Computed values

- CaAl2O4 [P21/c], Ho on Ca's site, site 4e at 0.47 0.24 0.15: r²SCAN with HSE06 band edges (remark: further charges may be stable; 4f levels left out) (0/+1) defect level above the top of the valence band 5.80 eV, (0/+1) defect level below the bottom of the conduction band 0.46 eV
- LaPdIn [P-62m], (0001) facet, La3Pd-terminated, with Pd2In3 beneath: r2SCAN electron work function 2.69 eV